Simulation summary

- GaAl₃Li₂Sc₄ (space group Amm2): r²SCAN+rVV10 volume 19.9 Å³/atom
- Hf₂SiGe (space group P4/mmm): LDA volume 18.5 Å³/atom
- TaRh (space group Pmma): PBEsol volume 15.4 Å³/atom
- In₂Ag₆Au (space group C2/m): HSE06 volume 18.5 Å³/atom